DFT results

With HSE06 on r2SCAN geometries, we obtain for an In atom (bonded to 6 O; 3.48 Å from the defect) at interstitial H (charge +1; as a hydroxyl; nearest metals Zn at 2.6 Å, Ga at 2.7 Å, In at 2.7 Å, Zn at 2.7 Å and Zn at 2.8 Å) in amorphous InGaZnO4 (cooled at 270 K/ps) (remark: such values missed their lab check, which had only other elements; a learned potential made the glass) a quadrupole coupling C_Q of ¹¹⁵In of 167 MHz.